{"formula": "monoclinic Hf1 S2 Se2 Sn1", "sg": "P2/m, no. 10", "xc": "r²SCAN+rVV10", "density of states N(E) averaged over approximately E_F ± 0.2 eV [states/eV per atom]": 0.096}
{"formula": "orthorhombic Si1 Ti1", "sg": "Cmmm, no. 65", "case": "(100) slab, 5.4 Å film", "xc": "DFT (LDA)", "density of states N(E) averaged over approximately E_F ± 0.2 eV [states/eV per atom]": 0.913}
{"formula": "cubic Ir1 Te2", "sg": "Pa-3, no. 205", "case": "(001) slab, 9.8 Å film", "xc": "vdW-DF-cx", "density of states N(E) averaged over approximately E_F ± 0.2 eV [states/eV per atom]": 0.532}
{"formula": "hexagonal Fe1 Ni1", "sg": "P-6m2, no. 187", "xc": "DFT-PBE", "density of states N(E) averaged over approximately E_F ± 0.2 eV [states/eV per atom]": 0.880, "average band velocity magnitude at E_F [10⁵ m/s]": 3.335, "spin polarization near the Fermi level [%]": -57.99, "maximum site-projected spin moment [μB]": 2.487, "experimental value": "Fe0.5Ni0.5 (alloy, Fm-3m): ordered moment = 2.54 μB (single crystal, for Fe, 300 K, disordered, neutron scattering)"}
{"formula": "Co2B", "sg": "I4/mcm", "case": "(101) surface, 7.9 Å film", "xc": "DFT-PBEsol", "density of states N(E) averaged over approximately E_F ± 0.2 eV [states/eV per atom]": 1.208, "spin polarization near the Fermi level [%]": -57.28, "maximum site-projected spin moment [μB]": 1.244}
{"formula": "B2 YCu", "case": "(110) slab, 9.8 Å film", "xc": "DFT-r2SCAN", "density of states N(E) averaged over approximately E_F ± 0.2 eV [states/eV per atom]": 0.824}
{"formula": "tetragonal Ce1 Fe1 Si1", "sg": "P4/nmm, no. 129", "case": "(100) slab, 8.0 Å film", "xc": "DFT-PBEsol", "remark": "doubtful: the average over energy may be far from the value at the Fermi level itself, and can even change the other way", "density of states N(E) averaged over approximately E_F ± 0.2 eV [states/eV per atom]": 1.259}
{"formula": "Cu2 Ti1", "case": "slab cut parallel to the (001) plane, about 9 Å thick (on the ordered crystal's own axes), with Si for the outermost Cu", "xc": "optB88-vdW", "density of states N(E) averaged over approximately E_F ± 0.2 eV [states/eV per atom]": 0.736}